At the ωB97X-D3(BJ) level, MoF6 + BH3 → MoHF5 + BH2F (gas-phase ligand exchange) shows a Mo–H internuclear separation for the new bond in the first-listed product of 1.65 Å, a Mayer bond order of the first product's new molybdenum–hydrogen bond of 0.92, a Mo Hirshfeld charge (first product) of 1.06 e, a length of the newly formed B–F bond in the second product of 1.32 Å, a MBO(B–F) for the new bond in the second product of 1.21 and a Hirshfeld charge at the B center of the second product of 0.26 e.